DFT results

compound; space group; method; result
Sr3CdGe4Si; Cm; PBEsol; mean distance from Sr to its 6 nearest neighbours 3.247 Å
ordered Sr1.5Ca1.5NbO4; No. 69; PBEsol; mean distance from Sr to its 6 nearest neighbours 2.408 Å
BaSr2CdGe4Si; Cm; PBEsol; "mean distance from Sr to its 6 nearest neighbours 3.283 Å; mean distance from Ba to its 6 nearest neighbours 3.347 Å"